1. monoclinic ZrO2 in No. 14, carbon–nitrogen defect pair (CO–NO), charge +3, on the O site with 3 Zr at 2.05 to 2.16 Å, atom: N with 1 C at 1.18 Å and 3 Zr at 2.37 to 2.80 Å, part of the defect: HSE06 ΔSCF on r2SCAN geometries (remark: such values missed their lab check) N 1s core-level binding energy shift relative to substitutional N on the O site in charge state -1 4.91 eV
2. a single Au adatom on Al(111) under 1.5% of biaxial compression: transition-state theory on r2SCAN+rVV10 (remark: not checked against measurements; the prefactor is assumed, and may be tenfold off) Γex per path for adatom exchange with a surface atom at 25 °C 3.1 s⁻¹, Γex per path for adatom exchange with a surface atom at 100 °C 680 s⁻¹, Γex per path for adatom exchange with a surface atom at 250 °C 320000 s⁻¹, Γex per path for adatom exchange with a surface atom at 400 °C 9.5e+06 s⁻¹
3. AlMe2(OiPr) adsorbed on bare monoclinic HfO2(001), coverage 0.95 per nm², intact: HSE06-D3//r2SCAN+rVV10 (remark: not checked against measurements; counts from the monomer, though the vapour can be largely dimers; the surface is metastable, as it has a lower form; at best metastable, as a reacted form is lower in r2SCAN+rVV10; a bond of the surface opens) binding energy to the surface (negative if bound) -4.36 eV
4. hydroxylated α-cristobalite SiO2(101) (single silanols, 4.9 OH/nm²), band of the antisymmetric C-H stretch of CH3 bonded to Si (6 modes per cell) at the reacting site before the step O-SiMe3* + AlMe3 → O-AlMe2* + SiMe4 (earlier: SiMe3(NMe2) binds at O-H and loses NMe2 as HNMe2), 1.6 nm² per periodic cell: r2SCAN+rVV10 (remark: such values missed their lab check in r2SCAN+rVV10) lower end of the band's harmonic frequency range 3089 1/cm, harmonic wave number of the uppermost mode in the band 3098 1/cm, ν̃_harm (E ⊥ surface) 3097 1/cm, harmonic frequency ω as probed by a surface-parallel IR field 3091 1/cm